Simulation summary

Crystal & Symmetry & Functional & Remark & Result \\
\hline
ScCoTe & P42/mmc & PBEsol & - & density of states within about 0.4 eV of the Fermi level 0.663 states/eV per atom; energy relative to the F-43m order 424.3 meV/atom \\
Mo4 Se4 Te6 Ti1 & P3m1 & vdW-DF-cx & doubtful: the average over energy may be far from the value at the Fermi level itself, and can even change the other way & density of states within about 0.4 eV of the Fermi level 0.564 states/eV per atom \\